DFT results

- borophosphosilicate glass (Si28B6P4O75, B:P:Si = 3:2:14), reaction P=O + H2O → P(OH)-OH of one molecule with one P=O bond, at one 1.46 Å bond picked for a low transition state, with the attacked P bonded to 4 O, and the double bond's O to 1 P, in the product: r2SCAN+rVV10 (remark: the glass is a bond-switching model; other bonds change too) distance from the attacked P to the double bond's O 1.60 Å, P–O distance (attacked atom to the molecule's O) 1.78 Å, O–H distance (O from the molecule, H the transferred atom) 2.28 Å, distance from the double bond's O to the transferred H 0.98 Å